Computed values

Within r2SCAN, Pb1 S1 Se1 Sn1 [R-3m] ((0001)-plane biaxial strain: -3%, cell clamped out of plane) is found to have a strain energy per atom of 19.56 meV per atom and a mean in-plane normal stress in the tension-positive convention of -4.119 GPa.

Within Stillinger-Weber (force field), Cd4 S5 Te2 Zn3 [R3m] (-1% biaxial strain parallel to (0001)) is found to have a strain energy per atom of 2.481 meV per atom and a mean in-plane normal stress in the tension-positive convention of -1.634 GPa.

Ga1 Nb1 Pt1 [F-43m] (under uniaxial strain of +2% in the [001] direction) was studied in r2SCAN, where its strain energy per atom equals 2.983 meV per atom and its uniaxial stress (tension positive) equals 2.703 GPa.

Within r2SCAN, rhombohedral BaBiO3 [R-3] (+1.12% shear strain between [1-100] and [0001]) (remark: doubtful: the cells may differ in a second way, such as a distortion that only some of them made, so their differences needn't come from the stated change) is found to have a strain energy per atom of -0.296 meV per atom and a shearing stress of 0.259 GPa.